First-principles data

Q: What does DFT (PBEsol) give for diffusion of the pair of substitutional Mn and a vacancy on Al sites along the (211) twin boundary in θ-CuAl2 (remark: not checked against measurements)?
A: The segregation energy from the same defect in bulk CuAl2 (negative if bound) is -0.67 eV.